Calculated properties

compound; case; theory; remark; result
amorphous In-Ga oxide (In:Ga = 1:5); "Ga atom (with a share of the trapped electrons; neighbours O at 1.92, 1.92 and 1.97 Å; nearest metal Ga at 2.50 Å; 1.87 Å from the defect) at an O vacancy (charge 0; the missing O was bonded to 4 Ga; nearest metals Ga at 1.9 Å, Ga at 1.9 Å, Ga at 2.4 Å, Ga at 2.8 Å and Ga at 3.1 Å)"; HSE06 on r2SCAN geometries; "such values missed their lab check; a learned potential made the glass; includes a lasting rearrangement of the glass"; "C_Q (e²qQ/h) of ⁷¹Ga -28.3 MHz; quadrupolar asymmetry 0.75"
amorphous Ga-Zn-O with Ga:Zn = 1:1; "Ga atom (bonded to 4 O; to 5 O without the defect; 2.16 Å from the defect) at an O vacancy (charge 0; the missing O was bonded to 1 Ga and 3 Zn; nearest metals Zn at 1.6 Å, Zn at 1.6 Å, Zn at 1.9 Å, Ga at 2.2 Å and Ga at 3.2 Å)"; HSE06 on r2SCAN geometries; "such values missed their lab check; a learned potential made the glass"; C_Q (e²qQ/h) of ⁷¹Ga 24.2 MHz
amorphous Ga-Zn-O with Ga:Zn = 5:1; "Ga atom (bonded to 4 O; 3.00 Å from the defect) at an O vacancy with one H 2.4 Å away (charge -1; as H on metal; the missing O was bonded to 3 Ga; the metals nearest to the vacant site are Ga at 1.5 Å, Ga at 1.7 Å, Ga at 2.1 Å, Ga at 3.1 Å and Zn at 3.4 Å)"; HSE06 on r2SCAN geometries; "such values missed their lab check; a learned potential made the glass; metals trap two of the electrons"; C_Q (e²qQ/h) of ⁷¹Ga -19.6 MHz
amorphous multicomponent oxide with In, Ga and Zn cations in a mole ratio of 1:4:1; Ga atom (bonded to 4 O at 1.83 to 1.87 Å) (the higher in coupling of 2 such), pristine structure from quench run 8; r2SCAN with semicore states; "such values missed their lab check; a learned potential made the glass"; C_Q (e²qQ/h) of ⁷¹Ga 17.9 MHz
amorphous Ga-Zn-O with Ga:Zn = 2:1; "Ga atom (bonded to 4 O; 3.84 Å from the defect) at interstitial H (charge +1; as a hydroxyl; nearest metals Zn at 2.3 Å, Ga at 2.4 Å, Zn at 2.8 Å, Ga at 3.0 Å and Ga at 3.1 Å)"; r²SCAN; "such values missed their lab check; a learned potential made the glass"; "C_Q (e²qQ/h) of ⁷¹Ga -9.0 MHz; quadrupolar asymmetry 0.57"
amorphous In-Ga-Zn oxide (In:Ga:Zn = 2:1:3); "Ga atom (bonded to 4 O; 3.21 Å from the defect) at an O vacancy holding one H (charge +1; as H on metal; the missing O was bonded to 2 In, 1 Ga and 1 Zn; nearest metals Ga at 1.7 Å, In at 2.2 Å, In at 2.5 Å, Zn at 2.5 Å and Ga at 3.2 Å)"; r²SCAN; "such values missed their lab check; a learned potential made the glass"; "C_Q (e²qQ/h) of ⁷¹Ga 16.9 MHz; quadrupolar asymmetry 0.84"
amorphous In-Ga-Zn oxide (In:Ga:Zn = 1:1:2); "Ga atom (bonded to 4 O; 3.33 Å from the defect) at interstitial H (charge -1; as H on metal; nearest metals Zn at 1.6 Å, Ga at 1.8 Å, Zn at 2.9 Å, Ga at 3.0 Å and Ga at 3.3 Å)"; HSE06 on r2SCAN geometries; "such values missed their lab check; a learned potential made the glass; usually not the lowest form at this charge; includes a lasting rearrangement of the glass"; C_Q (e²qQ/h) of ⁷¹Ga -25.1 MHz
a-Ga2O3; "Ga atom (neighbours O at 1.86, 1.89, 1.93, 2.00 and 2.01 Å; nearest metal Ga at 2.76 Å; 3.6 Å from the defect) at an O vacancy (charge +2; the missing O was bonded to 3 Ga; nearest metals Ga at 1.6 Å, Ga at 2.0 Å, Ga at 2.1 Å, Ga at 3.6 Å and Ga at 3.6 Å)"; LAK on r2SCAN geometries; "such values missed their lab check; a learned potential made the glass; includes a lasting rearrangement of the glass"; "C_Q (e²qQ/h) of ⁷¹Ga 10.1 MHz; quadrupolar asymmetry 0.45"
amorphous multicomponent oxide with In, Ga and Zn cations in a mole ratio of 2:3:1; "Ga atom (bonded to 4 O; 3.96 Å from the defect) at an O vacancy holding one H (charge -1; as H on metal; the missing O was bonded to 3 In and 1 Ga; nearest metals Ga at 2.0 Å, In at 2.3 Å, In at 2.3 Å, In at 2.4 Å and Ga at 2.8 Å)"; LAK on r2SCAN geometries; "such values missed their lab check; a learned potential made the glass; it may ionize in a larger cell; metals trap two of the electrons, and in HSE06 such forms are almost never as stable as charge +1; includes a lasting rearrangement of the glass"; C_Q (e²qQ/h) of ⁷¹Ga 18.4 MHz
amorphous In-Ga-O with In:Ga = 1:2; Ga atom (bonded to 5 O at 1.90 to 2.03 Å), pristine structure from quench run 5; LAK on r2SCAN geometries; "such values missed their lab check; a learned potential made the glass; the sign means little, as η is near 1"; C_Q (e²qQ/h) of ⁷¹Ga 16.1 MHz
amorphous InGaZnO4; "Ga atom (with a share of the trapped electrons; neighbours O at 1.89 and 1.95 Å; H at 1.62 Å; nearest metal In at 2.61 Å; 1.59 Å from the defect) at an O vacancy with one H 2.6 Å away (charge -1; as H on metal; the missing O was bonded to 1 In, 1 Ga and 1 Zn; the metals nearest to the vacant site are In at 1.5 Å, Ga at 1.6 Å, Ga at 2.6 Å, Ga at 3.5 Å and Ga at 3.6 Å)"; r²SCAN; "such values missed their lab check; a learned potential made the glass; the structure isn't a minimum in HSE06; metals trap two of the electrons, and in HSE06 such forms are almost never as stable as charge +1"; "C_Q (e²qQ/h) of ⁷¹Ga -23.2 MHz; quadrupolar asymmetry 0.81"
amorphous multicomponent oxide with In, Ga and Zn cations in a mole ratio of 1:3:2; Ga atom (bonded to 4 O at 1.81 to 1.87 Å) (the higher in coupling of 2 such), pristine structure from quench run 8; LAK on r2SCAN geometries; "such values missed their lab check; a learned potential made the glass"; C_Q (e²qQ/h) of ⁷¹Ga 14.8 MHz
amorphous multicomponent oxide with In, Ga and Zn cations in a mole ratio of 3:1:1; Ga atom (bonded to 4 O at 1.85 to 1.86 Å), pristine structure from quench run 7; LAK on r2SCAN geometries; "such values missed their lab check; a learned potential made the glass"; C_Q (e²qQ/h) of ⁷¹Ga -13.7 MHz
amorphous multicomponent oxide with In, Ga and Zn cations in a mole ratio of 1:2:1; "Ga atom (bonded to 4 O; 3.56 Å from the defect) at interstitial H (charge -1; as H on metal; nearest metals Ga at 1.7 Å, In at 2.1 Å, Zn at 3.5 Å, Ga at 3.6 Å and Ga at 3.8 Å)"; LAK on r2SCAN geometries; "such values missed their lab check; a learned potential made the glass; usually not the lowest form at this charge; includes a lasting rearrangement of the glass"; C_Q (e²qQ/h) of ⁷¹Ga 27.4 MHz
amorphous In-Ga-O with In:Ga = 2:1; "Ga atom (with a share of the trapped electrons; neighbours O at 1.84, 1.86 and 1.94 Å; nearest metal In at 2.58 Å; 1.94 Å from the defect) at an O vacancy holding one H (charge -1; as H on metal; the missing O was bonded to 2 In and 2 Ga; nearest metals In at 1.9 Å, Ga at 1.9 Å, Ga at 2.1 Å, In at 2.6 Å and Ga at 3.5 Å)"; HSE06 on r2SCAN geometries; "such values missed their lab check; a learned potential made the glass; metals trap two of the electrons, and in HSE06 such forms are almost never as stable as charge +1"; "C_Q (e²qQ/h) of ⁷¹Ga 15.4 MHz; quadrupolar asymmetry 0.37"
amorphous multicomponent oxide with In, Ga and Zn cations in a mole ratio of 3:2:1; "Ga atom (bonded to 5 O; 3.25 Å from the defect) at interstitial H (charge -1; as H on metal; nearest metals Ga at 1.7 Å, In at 2.1 Å, In at 2.1 Å, In at 2.9 Å and Ga at 3.2 Å)"; r²SCAN; "such values missed their lab check; a learned potential made the glass; usually not the lowest form at this charge"; "C_Q (e²qQ/h) of ⁷¹Ga 18.0 MHz; quadrupolar asymmetry 0.66"
amorphous In-Ga-O with In:Ga = 1:1; "Ga atom (bonded to 5 O; 3.53 Å from the defect) at an O vacancy holding one H (charge -1; as H on metal; the missing O was bonded to 3 In and 1 Ga; nearest metals Ga at 1.7 Å, In at 2.0 Å, In at 2.4 Å, In at 2.7 Å and In at 2.9 Å)"; r²SCAN; "such values missed their lab check; a learned potential made the glass; the structure isn't a minimum in HSE06; it may ionize in a larger cell; metals trap two of the electrons, and in HSE06 such forms are almost never as stable as charge +1"; "C_Q (e²qQ/h) of ⁷¹Ga -20.3 MHz; quadrupolar asymmetry 0.84"
amorphous Ga-Zn-O with Ga:Zn = 1:5; "Ga atom (bonded to 4 O; 3.27 Å from the defect) at an O vacancy holding two H (charge 0; as two H on metals; the missing O was bonded to 1 Ga and 3 Zn; nearest metals Ga at 1.8 Å, Zn at 2.0 Å, Zn at 2.7 Å, Zn at 2.8 Å and Zn at 3.1 Å)"; LAK on r2SCAN geometries; "such values missed their lab check; a learned potential made the glass"; C_Q (e²qQ/h) of ⁷¹Ga -17.6 MHz